crystal & symmetry & system & method & remark & result \\
\hline
TiWAl$_4$ intermetallic & F$\bar{4}$3m, cubic & - & r²SCAN & - & density of states within about 0.4 eV of the Fermi level 0.684 states/eV per atom \\
Cu2MnSnSe2S2 & Fmm2 & 1 + 1 superlattice & GGA-PBE & - & density of states within about 0.4 eV of the Fermi level 0.200 states/eV per atom; spin polarisation near the Fermi level 11.37 %; largest spin moment on one atom 4.114 μB \\
tantalum niobium carbide TaNbC$_2$ & P321, trigonal & - & r2SCAN+rVV10 & - & density of states within about 0.4 eV of the Fermi level 0.506 states/eV per atom \\
nickel palladium silicide NiPdSi$_2$ & P2$_1$/m, monoclinic & - & LDA (VWN) & - & density of states within about 0.4 eV of the Fermi level 0.318 states/eV per atom \\
Cd$_2$TeSe & P4/mmm, tetragonal & 1/1 SL & GGA-PBE & doubtful & density of states within about 0.4 eV of the Fermi level 0.281 states/eV per atom \\
Nb$_5$TaC$_3$N$_3$ & P31m, trigonal & 1/1 SL & GGA-PBE & - & density of states within about 0.4 eV of the Fermi level 0.401 states/eV per atom \\
ruthenium zinc tin germanide Ru$_4$Zn$_2$SnGe & P4/mmm, tetragonal & 1/1 SL & GGA-PBEsol & - & density of states within about 0.4 eV of the Fermi level 0.917 states/eV per atom \\
tantalum niobium molybdenum sulfide TaNbMo$_2$S$_8$ & Pm, monoclinic & 1/1 SL & optB88-vdW & - & density of states within about 0.4 eV of the Fermi level 0.521 states/eV per atom \\